First-principles data

compound, space group, case, method, remark, density of states within about 0.4 eV of the Fermi level [states/eV per atom]
PdAu₂In, No. 119, -, r²SCAN+SOC, -, 0.341
Zr5Ge3O, P63/mcm, "neutral Zr vacancy (8-fold site), 36-atom cell", r²SCAN, -, 0.474
Pd₆InSb, No. 187, "neutral interstitial N, periodic cell with 24 atoms", LAK, -, 0.393
La₂Au₃Zn₆, No. 157, "neutral Zn-site vacancy (8-fold site), periodic cell with 33 atoms", GGA-PBEsol, -, 0.586
ZrPdSb, No. 62, "neutral Pd-site vacancy, periodic cell with 24 atoms", HISS, -, 0.358
La₄Ni₃Sb₈, No. 115, "Bi at the Sb position (site 3 of 4), 12.5% Bi-doped", HSE, -, 0.401
Ta₂NbNi₃Al₆, No. 8, "neutral Ta-site vacancy (next to 7 Al, 5 Ni and 2 Ta), periodic cell with 36 atoms", HISS, -, 0.417
Ti₃Sn, No. 221, -, r²SCAN, -, 1.346
Sc3Ti5N8, R-3m, -, r²SCAN, -, 0.353
MnFeBr₄, No. 166, "Cl at the Br position (next to 3 Mn), on 1 of 16 sublattice sites", r²SCAN+rVV10, "doubtful: the cells may be in different spin or electronic states, so their differences needn't come from the stated change", 0.247
Hf₄RhPd₃, No. 6, "Ni at the Pd position (site 2 of 3), on 1 of 12 sublattice sites", r²SCAN+rVV10, -, 0.711
Ti3WMo2B4, Amm2, "neutral H interstitial, 30-atom cell", r²SCAN+SOC, -, 0.308
Cu₃SbS₄, No. 215, "Zn at the Cu position, on 1 of 12 sublattice sites", vdW-DF2, -, 0.297
Ti₄GeN₂, No. 63, "Zr at the Ti position (14-fold site), on 1 of 24 sublattice sites", r²SCAN, -, 0.473
Sr4Ga3Ge, Pmm2, "neutral Ga vacancy (site 2 of 3), 32-atom cell", GGA-PBEsol, -, 0.737
Hf₂STe₃, No. 12, -, rVV10, -, 0.239
PtPbAsO₆, No. 149, "neutral native Pb interstitial, periodic cell with 27 atoms", HSEsol, "doubtful: a missing or small moment may come from starting with too little spin, or none", 0.187
D03 Cu₃Al, -, "Li at the Cu position (next to 4 Al and 4 Cu), 4.17% Li-doped", vdW-DF3-opt2, -, 0.274
Zr6MnIn2, P-62m, "neutral In vacancy, 27-atom cell", r²SCAN+rVV10, -, 1.106
BaPd₄B, No. 62, "Ag at the Pd position (11-fold site), on 1 of 16 sublattice sites", MS-B86bl, -, 0.301
Zr₃IrN, No. 63, "Hf at the Zr position (15-fold site), on 1 of 18 sublattice sites", HSE, -, 0.358
TiTaCo₂Al₄, No. 99, -, vdW-DF3-opt1, -, 0.723
ScHfIrCu, No. 216, "Mo at the Hf position, on 1 of 8 sublattice sites", HSE, -, 0.491
Sc₂Ge₂Te₅, No. 160, "neutral Ge-site vacancy (site 2 of 2), periodic cell with 36 atoms", rVV10, -, 0.306
WMoGeSi₃, No. 123, "neutral Si-site vacancy (next to 1 Mo, 5 Si and 4 W), periodic cell with 48 atoms", HSE, -, 0.209
WPd₉Zn₂, No. 123, "Au at the Pd position (site 3 of 4), 11.1% Au-doped", HSE, -, 0.288
HfSn₂Se₆, No. 148, "Sb at the Se position, on 1 of 24 sublattice sites", rVV10, doubtful: the cell isn't fully relaxed, 0.336
Ti₁₂AgZn₃, No. 123, "Sn at the Zn position (site 2 of 2), on 1 of 6 sublattice sites", r²SCAN+SOC, -, 1.204
ZrZn₃, No. 194, "Nb at the Zr position, on 1 of 6 sublattice sites", DFT-LDA, -, 0.406
Ca₆O₅F, No. 12, "S at the O position (site 3 of 3), on 1 of 15 sublattice sites", HSE, -, 0.187
TiTa3Nb2C3, P3m1, "neutral Ta vacancy (site 1 of 3), 36-atom cell", r²SCAN, -, 0.534
BaSr₂Mg, No. 12, "neutral interstitial C, periodic cell with 32 atoms", r²SCAN, -, 1.084